First-principles data

When monoclinic Li$_5$CrO$_4$ [P2/m, monoclinic] is calculated with r²SCAN+U, the hole mass (at 2° from the normal to the ab plane) is 5.6 m_e, the hole mass (along b) is 6.7 m_e and the hole mass (at 2° from a) is 21 m_e.

We ran r²SCAN+U on Am1 O5 Si1 V1 [P-1, No. 2] and found that its hole mass (at 22° from [10−1]) is 21 m_e.

When LaGeSbO6 [P312] is calculated with r²SCAN, the hole mass (in the ab plane) is 3.4 m_e and the hole mass (along c) is 3.5 m_e.

When Tl2Ba2O5 [Pnma] is calculated with r²SCAN, the hole mass (along b) is 0.53 m_e, the hole mass (along a) is 0.70 m_e and the hole mass (along c) is 0.72 m_e.

We ran r²SCAN+rVV10 on triclinic C$_{18}$H$_{12}$N$_6$NiS$_4$ [P$\bar{1}$, triclinic] and found that its hole mass (at 21° from [10−1]) is 19 m_e, its hole mass (at 20° from [111]) is 26 m_e and its hole mass (at 14° from [1−11]) is 43 m_e.

We ran r²SCAN+rVV10 on monoclinic C$_{12}$H$_6$N$_4$ [C2/c, monoclinic] and found that its hole mass (along c) is 0.94 m_e.

When orthorhombic strontium hydroxide iodide [Pnma, orthorhombic] is calculated with r²SCAN, the hole mass (along b) is 0.41 m_e, the hole mass (along c) is 6.5 m_e and the hole mass (along a) is 10 m_e.

When Ba3CoPu2O9 [P-3m1] is calculated with r²SCAN+U, the hole mass (in the ab plane) is 6.7 m_e.

We ran r²SCAN+U on monoclinic Ca$_2$ScWO$_6$ [P2$_1$/c, monoclinic] and found that its hole mass (at 10° from the normal to the ab plane) is 2.0 m_e, its hole mass (along b) is 2.9 m_e and its hole mass (at 10° from a) is 6.8 m_e.

When Rb3Np3VS8 [R-3m] is calculated with r²SCAN+rVV10, the hole mass (in the ab plane) is 3.9 m_e and the hole mass (along c) is 43 m_e.

When NbP4S10Cl5 [P-1] is calculated with r²SCAN+rVV10, the hole mass (at 24° from [11−1]) is 2.4 m_e, the hole mass (at 22° from [1−1−1]) is 6.7 m_e and the hole mass (at 23° from a) is 13 m_e.

We ran r²SCAN+rVV10 on Rb2SeCl4 [I4/mmm] and found that its hole mass (in the ab plane) is 9.6 m_e and its hole mass (along c) is 32 m_e.

We ran r²SCAN+rVV10 on hexagonal W$_2$MoSe$_6$ [P$\bar{6}$m2, hexagonal] and found that its hole mass (in the ab plane) is 0.91 m_e and its hole mass (along c) is 1.1 m_e.

We ran r²SCAN+U on LiMo6Cl13 [P-1] and found that its hole mass (at 4° from [011]) is 12 m_e and its hole mass (at 23° from [1−11]) is 38 m_e.

We ran r²SCAN+rVV10 on rhombohedral Rb$_2$KAu$_3$As$_2$ [R$\bar{3}$m, rhombohedral] and found that its hole mass (in the ab plane) is 1.1 m_e and its hole mass (along c) is 0.50 m_e.

When CH3Cl3Te [P21/c] is calculated with r²SCAN+rVV10, the hole mass (at 8° from the normal to the ab plane) is 2.0 m_e, the hole mass (along b) is 3.9 m_e and the hole mass (at 8° from a) is 5.7 m_e.

When tetragonal Rb$_2$PdSe$_{16}$ [P$\bar{4}$b2, tetragonal] is calculated with r²SCAN+rVV10, the hole mass (in the ab plane) is 0.76 m_e and the hole mass (along c) is 2.5 m_e.

We ran r²SCAN+U on orthorhombic CeGd$_2$TaO$_7$ [Cmcm, orthorhombic] and found that its hole mass (along a) is 16 m_e.

When monoclinic CsRb(IO$_3$)$_2$ [Pm, monoclinic] is calculated with r²SCAN, the hole mass (normal to the ab plane) is 0.70 m_e, the hole mass (along b) is 1.1 m_e and the hole mass (along a) is 1.3 m_e.

When tetragonal CsNa$_3$Li$_{12}$Ge$_4$O$_{16}$ [I4/m, tetragonal] is calculated with r²SCAN, the hole mass (in the ab plane) is 4.0 m_e and the hole mass (along c) is 5.5 m_e.

We ran r²SCAN on monoclinic Li$_3$Sc$_2$AlS$_6$ [C2/m, monoclinic] and found that its hole mass (along b) is 0.65 m_e, its hole mass (along a) is 0.67 m_e and its hole mass (normal to the ab plane) is 3.2 m_e.

When monoclinic BaCo$_2$(PO$_4$)$_2$ [P2$_1$/c, monoclinic] is calculated with r²SCAN+U, the hole mass (along b) is 4.2 m_e and the hole mass (at 5° from c) is 14 m_e.

We ran r²SCAN on orthorhombic CaZnHf$_2$N$_4$ [Cmcm, orthorhombic] and found that its hole mass (along a) is 0.69 m_e, its hole mass (along c) is 0.75 m_e and its hole mass (along b) is 1.9 m_e.

When monoclinic Tl$_2$MnI$_2$Br$_2$ [C2/m, monoclinic] is calculated with r²SCAN+U+rVV10, the hole mass (along b) is 0.68 m_e, the hole mass (at 8° from the normal to the ab plane) is 0.76 m_e and the hole mass (at 8° from a) is 0.94 m_e.